{"formula": "gaseous Rh(CO)(PH3)", "case": "name: carbonyl(phosphine)rhodium", "xc": "ωB97X-D3(BJ)", "Rh-C internuclear distance [Å]": 1.909, "Rh-P internuclear distance [Å]": 2.311, "C–Rh–P angle [degrees]": 178}
{"formula": "gas-phase silylation RhCp(CO)2 + SiH4 → Rh(SiH3)(CO)2 + CpH", "xc": "ωB97X-D3(BJ)", "r(Rh–C) of the reacting bond in the first reactant [Å]": 2.23, "Rh-C Mayer BO (reacting bond, reactant 1)": 1.68, "Hirshfeld atomic charge on rhodium in reactant 1 [e]": 0.21, "second reactant's reacting H–Si bond length [Å]": 1.48, "H-Si Mayer BO (reacting bond, reactant 2)": 0.96}
{"formula": "the gas-phase ligand exchange Rh(cod)Cp + Al(CH3)3 → Rh(CH3)(cod) + Al(CH3)2Cp", "case": "cod: 1,5-cyclooctadiene", "xc": "ωB97X-D3(BJ)", "new Rh–C bond length in the first product [Å]": 2.03, "Rh–C Mayer bond order in the first product (new bond)": 0.95, "Hirshfeld partial charge on the Rh atom of the first product [e]": 0.34, "new Al–C bond length in the second product [Å]": 2.26, "Mayer bond order of the new Al-C bond in the second product": 1.88, "Hirshfeld charge on Al in the second product [e]": 0.50}
{"formula": "product complex (PC) for Rh(CH2CHCH2)3 + HCOOH → Rh(CH2CHCH2)2(HCOO) + CH3CHCH2 (protolysis, gas phase)", "case": "singlet", "xc": "ωB97X-D3(BJ)", "r_Rh–C (bond cleaved in the reaction) [Å]": 4.12, "MBO of the Rh–C bond that breaks in the reaction": 0.00, "r_H–O (bond cleaved in the reaction) [Å]": 2.50, "MBO of the H–O bond that breaks in the reaction": 0.00, "distance between the Rh and O atoms that become bonded in the reaction [Å]": 2.22, "rhodium-oxygen bond order from Mayer analysis for the bond that the reaction forms": 0.77}